According to DFT-PBEsol, a neutral Hf vacancy in HfZrFe4 [P-6m2] (36-atom cell) has a mean outward shift of the defect site's first shell of neighbours of -0.038 Å and a largest shift of a host atom of 0.379 Å.

According to PBE+D3(BJ), a neutral Hg-on-Cd antisite in CdHgI4 [P-4m2] (24-atom cell) has a mean outward shift of the defect site's first shell of neighbours of 0.024 Å and a largest shift of a host atom of 0.025 Å.